Simulation summary

r2SCAN+SOC gives conduction electrons in CaSn4Te5 (Immm, no. 71) (remark: The undoped crystal's own electrons and holes change the coefficient by 10 μV/K or more up to 10¹⁸ per cm³ at 600 K and up to 10¹⁹ at 900 K, and the second set's often at heavier doping and lower temperature too. Those values, of which some even have their sign reversed, hang on the gap, and on giving electrons and holes the same relaxation time. r2SCAN usually makes a gap too narrow. HSE06 gives these bands a gap of 0.40 eV) a Seebeck coefficient at 900 K (doping 1e+18 per cm³) of 15 μV/K, a Seebeck coefficient at 900 K (doping 1e+19 per cm³) of -227 μV/K, a Seebeck coefficient at 900 K (doping 1e+20 per cm³) of -242 μV/K and a Seebeck coefficient at 900 K (doping 1e+21 per cm³) of -130 μV/K.

HSE06+SOC gives conduction electrons in Y2Hf2O5Se2 (I4/mmm, no. 139) a Seebeck coefficient at 900 K (doping 1e+18 per cm³) of -626 μV/K, a Seebeck coefficient at 900 K (doping 1e+19 per cm³) of -429 μV/K, a Seebeck coefficient at 900 K (doping 1e+20 per cm³) of -241 μV/K and a Seebeck coefficient at 900 K (doping 1e+21 per cm³) of -88 μV/K.

HSE06+SOC gives conduction electrons in NASICON-type AgZr2(PO4)3 (remark: The electrons are so heavy that they may hop rather than move in bands, which the calculation assumes) a Seebeck coefficient at 900 K (doping 1e+18 per cm³) of -826 μV/K, a Seebeck coefficient at 900 K (doping 1e+19 per cm³) of -628 μV/K, a Seebeck coefficient at 900 K (doping 1e+20 per cm³) of -430 μV/K and a Seebeck coefficient at 900 K (doping 1e+21 per cm³) of -234 μV/K.

r2SCAN+SOC predicts that valence-band holes in SmN (Fm-3m, no. 225) (remark: The undoped crystal's own electrons and holes change the coefficient by 10 μV/K or more up to 10¹⁹ per cm³ at 300 K, up to 10²⁰ at 600 K and up to 10²⁰ at 900 K, and the second set's often at heavier doping and lower temperature too. Those values, of which some even have their sign reversed, hang on the gap, and on giving electrons and holes the same relaxation time. r2SCAN usually makes a gap too narrow. In the DFT code and without spin-orbit coupling, HSE06 gives these bands a gap of 0.65 eV) has a Seebeck coefficient at 900 K (doping 1e+18 per cm³) of -56 μV/K, a Seebeck coefficient at 900 K (doping 1e+19 per cm³) of -28 μV/K, a Seebeck coefficient at 900 K (doping 1e+20 per cm³) of 200 μV/K and a Seebeck coefficient at 900 K (doping 1e+21 per cm³) of 177 μV/K.

HSE06+SOC gives conduction electrons in KAs4O6I (P6/mmm, no. 191) a Seebeck coefficient at 900 K (doping 1e+18 per cm³) of -678 μV/K, a Seebeck coefficient at 900 K (doping 1e+19 per cm³) of -480 μV/K, a Seebeck coefficient at 900 K (doping 1e+20 per cm³) of -288 μV/K and a Seebeck coefficient at 900 K (doping 1e+21 per cm³) of -123 μV/K.

r2SCAN+SOC predicts that conduction electrons in LiAlCl4 (P21/c, no. 14) has a Seebeck coefficient at 900 K (doping 1e+18 per cm³) of -546 μV/K, a Seebeck coefficient at 900 K (doping 1e+19 per cm³) of -349 μV/K and a Seebeck coefficient at 900 K (doping 1e+20 per cm³) of -165 μV/K.

r2SCAN+SOC predicts that electrons in Ca3SnH2 (Cmcm) (remark: The undoped crystal's own electrons and holes change the coefficient by 10 μV/K or more up to 10¹⁸ per cm³ at 600 K and up to 10¹⁹ at 900 K, and the second set's often at heavier doping and lower temperature too. Those values hang on the gap, and on giving electrons and holes the same relaxation time. r2SCAN usually makes a gap too narrow. HSE06 gives these bands a gap of 0.51 eV) has a Seebeck coefficient at 900 K (doping 1e+18 per cm³) of -174 μV/K, a Seebeck coefficient at 900 K (doping 1e+19 per cm³) of -222 μV/K and a Seebeck coefficient at 900 K (doping 1e+20 per cm³) of -142 μV/K.

HSE06+SOC gives valence-band holes in InGaAs2 (I-42d, no. 122) a Seebeck coefficient at 900 K (doping 1e+18 per cm³) of 576 μV/K, a Seebeck coefficient at 900 K (doping 1e+19 per cm³) of 420 μV/K, a Seebeck coefficient at 900 K (doping 1e+20 per cm³) of 236 μV/K and a Seebeck coefficient at 900 K (doping 1e+21 per cm³) of 104 μV/K.